DFT results

formula, symmetry, system, theory, remark, result
OH⁻ attack on a Zr(OH)₃-OZr(OH)₃ cluster representing ZrO₂ with Zr–O bond rupture in aqueous medium, -, "hydrolysis reaction, 3 additional explicit waters, etchant concentration 1 mol/L", PBE0-D3(BJ)/SMD//B3LYP-D4, "this method missed its lab check; the change with temperature is unreliable; the metal has fewer neighbors than in many solids, so may react far more easily than its film; the metal may hold too few waters; ωB97M-V's barriers on metals are below measured ones; forms with a further bridge, which can be much lower, were left out", log10 of the per-bond transition state theory rate in s⁻¹ at 80 °C in 1 M etchant 6.6
wurtzite zinc monoxide, "P6₃mc, hexagonal", "substitutional cerium on the zinc site, q = +2", r2SCAN, -, on-site force constant of Ce along the softest direction 14.5 eV/Å²; on-site force constant of Ce along the intermediate principal axis 20.4 eV/Å²; maximum principal value of the onsite force-constant tensor Φii of the cerium atom 20.4 eV/Å²
carborundum (SiC), "P6₃mc, hexagonal", "6H phase, stretched in the [0001] direction, transverse and shear stresses relaxed", PBEsol, -, Cauchy stress at 1% tensile strain 5.24 GPa; Cauchy stress at 2.5% tensile strain 12.7 GPa; Cauchy stress at 5% tensile strain 24.0 GPa; Cauchy stress at 7.5% tensile strain 33.6 GPa; Cauchy stress at 10% tensile strain 41.0 GPa; Cauchy stress at 12.5% tensile strain 46.1 GPa
ferroelectric orthorhombic hafnium dioxide, -, "substitutional tantalum on the hafnium site, charge -2, spin 1/2, about C1 symmetry, nucleus: Hf with 7 O at 2.07 to 2.21 Å, 3.51 Å from the atom with the most spin", r2SCAN on HSE06 geometries, this charge is never the stable one; the electron may be partly the host's own, integrated spin magnetization in the atom's Voronoi volume 0.005 electrons